DFT results

NbRh (Pmma) | PBE | formation energy -0.40 eV/atom
V<sub>2</sub>BeB (Amm2) | r2SCAN | formation energy -0.50 eV/atom
ZnMn<sub>6</sub>O<sub>7</sub> (R-3) | r²SCAN+U | formation energy -1.91 eV/atom
LuHg<sub>2</sub>F<sub>7</sub> (Fd-3m) | r2SCAN | formation energy -2.55 eV/atom
Zr<sub>5</sub>TiO<sub>2</sub> (P222<sub>1</sub>) | r2SCAN | formation energy -1.49 eV/atom
tellurium dioxide (TeO<sub>2</sub>) (P2<sub>1</sub>) | r2SCAN | formation energy -1.04 eV/atom [measured: TeO2 (P41212): formation enthalpy -77.69 kcal/mol (298 K)]
NbW<sub>3</sub>O<sub>8</sub> (P1) | r2SCAN | formation energy -2.25 eV/atom
CsIr<sub>2</sub>Ge<sub>2</sub> (I4/mmm) | r2SCAN | formation energy -0.32 eV/atom
BaMn<sub>2</sub>O<sub>4</sub> (P2<sub>1</sub>/m) | r²SCAN+U+rVV10 | formation energy -2.38 eV/atom
BaSrAuBi (F-43m) | r²SCAN+rVV10 | formation energy -0.99 eV/atom
SrMn<sub>2</sub>Sb<sub>2</sub> (I4<sub>1</sub>md) | r2SCAN | formation energy -0.66 eV/atom
lithium aluminum hydride (LiAlH<sub>4</sub>) (I4<sub>1</sub>/a) | PBE | formation energy -0.14 eV/atom [measured: LiAlH4 (P21/c): formation enthalpy -113.4 kJ/mol]
Li7ONTe (Imma) | r2SCAN | formation energy -1.08 eV/atom
Rb2NaCuCl6 (I4/mmm), no spin | r²SCAN+rVV10 | formation energy -1.59 eV/atom
NaEuW2O6 (Imm2) | r2SCAN | formation energy -2.44 eV/atom
InCr(BO3)2 (R-3) | r²SCAN+U | formation energy -2.46 eV/atom
Zr<sub>6</sub>NiAl<sub>2</sub> (P-62m) | r2SCAN | formation energy -0.37 eV/atom
Nb<sub>6</sub>Ni<sub>8</sub>Be<sub>15</sub> (Fm-3m) | r2SCAN | formation energy -0.40 eV/atom
Li<sub>3</sub>FeO<sub>4</sub>(O<sub>2</sub>) (P-4c2) | PBE | formation energy -1.27 eV/atom
CaGeF<sub>6</sub> (Fm-3m) | r2SCAN | formation energy -3.29 eV/atom
KLiSi<sub>2</sub>O<sub>5</sub> (P2<sub>1</sub>) | r2SCAN | formation energy -2.78 eV/atom
Ag2CuPtO4 (P2/m) | r2SCAN | formation energy -0.50 eV/atom
Mn3Fe2IrPt4 (P4/mmm) | PBE | formation energy -0.34 eV/atom
Mg<sub>3</sub>Au<sub>2</sub>In<sub>3</sub> (Pn-3m) | r2SCAN | formation energy -0.21 eV/atom